{"formula": "6-layer stack of BN in Ab Bc Ab Bc Ab Bc stacking", "case": "sites lettered from the bottom, anions in capitals", "xc": "r2SCAN+rVV10", "remark": "not checked against measurements", "mean electrostatic potential at layer 5's atoms minus layer 4's (from the bottom) [mV]": -118.8, "electron transfer upward from layer 4 to layer 5 [×10¹² cm⁻²]": 3.29, "mean electrostatic potential at layer 6's atoms minus layer 5's (from the bottom) [mV]": 90.3, "electron transfer upward from layer 5 to layer 6 [×10¹² cm⁻²]": -2.99}